La₂Cu₃Zn in Fmmm
functional: r²SCAN
volume: 21 Å³ per atom

Mg₂IrAg in P4/mmm
functional: r²SCAN
volume: 16 Å³ per atom